## trigonal V2N (#162), O_i defect, alternative low-energy site, O kicks out a host N atom and occupies its site, coordinated by 6 V and 1 N, 0.17 Å from the nearest ideal N position, with host N displaced off-lattice
r²SCAN results
minimum O-V distance: 1.97 Å
minimum O-N distance: 2.41 Å